According to r2SCAN, Si: silicon with 2 B and 1 Pt added, and 1 Si removed, in charge state −2, structure b0d39d has a net change in energy since the start of -0.10 eV.

According to PBEsol, HfO2: the (−111) surface of monoclinic HfO2 with 3 O and 2 H added, structure f732fa has a net change in energy since the start of -1.58 eV.